Computed values

- F<sub>6</sub>Na<sub>2</sub>Th (space group #71): r2SCAN-L volume 14.2 Å³/atom
- Br<sub>8</sub>CdCu<sub>4</sub>Hg (space group #38): revTPSS volume 27.6 Å³/atom
- CoPtCu5 (space group R3m): EAM (force field) volume 12.0 Å³/atom
- YInS3 (space group Cmc21): r2SCAN+D3(BJ) volume 25.7 Å³/atom
- BSiSbN4 (space group R3): HSE06 volume 14.5 Å³/atom
- CuPd<sub>2</sub>Ta (space group #123): PBEsol volume 14.4 Å³/atom
- C<sub>4</sub>V<sub>3</sub>W (space group #123): mBEEF volume 9.2 Å³/atom
- Al<sub>7</sub>Ti (space group #225), biaxially strained by +2% in the (001) plane: PBEsol volume 16.3 Å³/atom
- TiFePd2 (space group I4/mmm): optB86b-vdW volume 14.1 Å³/atom
- Co<sub>6</sub>GeNi (space group #187): PET-OMat-S (machine-learned potential) volume 11.1 Å³/atom
- F<sub>12</sub>MnSnTl<sub>4</sub> (space group #166), at a pressure of 4 GPa: SevenNet-0 (machine-learned potential) volume 16.0 Å³/atom
- IrKO<sub>2</sub> (space group #164): HSE06 volume 13.3 Å³/atom
- Ca2ZnO3 (space group Immm): MACE-MPA-0 (machine-learned potential) volume 12.8 Å³/atom
- BiInSe<sub>2</sub>Te (space group #166): r2SCAN+D3(BJ) volume 29.1 Å³/atom
- Hg<sub>2</sub>MgS<sub>3</sub> (space group #164): SCAN+rVV10 volume 19.8 Å³/atom
- GaScZn (space group #189): BEEF-vdW volume 17.9 Å³/atom